DFT results

Ti<sub>6</sub>SnGePt [P-6, hexagonal] was studied in r2SCAN meta-GGA, where its volume equals 17.3 Å³ per atom.